First-principles data

CsLiCl₂ (P4/nmm)
functional: MACE-MPA-0 (machine-learned potential)
mean atomic volume: 29.6 Å³ per atom

ZnAu2Al (Cm)
functional: DFT (r2SCAN)
DOS near EF (about ±0.2 eV): 0.213 states/eV per atom
average band velocity magnitude at EF: 11.27 10⁵ m/s
directionally averaged bare plasma frequency: 7.239 eV
direction-averaged ρλ: 12.02 10⁻¹⁶ Ω m²